Simulation summary

When TaNbSe3Te (P3m1) is calculated with rVV10, the density of states within about 0.2 eV of the Fermi energy is 0.956 states/eV per atom. When Pd1 Ti1 Zn2 (No. 225) is calculated with DFT-PBE, the formation energy is -0.4 eV/atom.